Computed values

- gaseous Zr(OMe)4(SMe2)⁺, doublet, cation of: (dimethyl sulfide)tetramethoxozirconium: ωB97X-D3(BJ) minimum center–ligand bond length r(Zr–O) 1.906 angstrom, longest center-to-ligand Zr–O distance 2.048 angstrom, Zr–S distance 3.830 angstrom, smallest O–Zr–O bond angle 103 °, largest oxygen–zirconium–oxygen bond angle 115 °, smallest angle subtended at zirconium by its oxygen and sulfur neighbours 31 °